{"compound": "La-doped wurtzite Al0.67Sc0.33N with La on 8.33% of cation sites", "system": "fully relaxed, single Al28Sc16La4N48 SQS, single domain", "method": "LDA", "remark": "not checked against measurements", "elastic constant C11 [GPa]": 251, "elastic constant C12 [GPa]": 143, "elastic constant C13 [GPa]": 128, "elastic constant C33 [GPa]": 203, "elastic constant C44 [GPa]": 79}
{"compound": "1H-WSe2 monolayer, free-standing, with two side-by-side Se vacancies in the upper Se plane and one Co atom", "method": "rev-vdW-DF2 on r²SCAN+rVV10 geometries", "remark": "the same calculation in r2SCAN+rVV10 missed its lab check", "Eb at the lowest-energy site, relative to the free atom (positive = bound) [eV]": 4.29, "energy at the penetration transition state, referenced to the free atom [eV]": -1.02, "energy relative to an adatom on the pristine sheet at its deepest site [eV]": -2.22, "ETS for penetration vs. adatom on the pristine sheet [eV]": 1.05}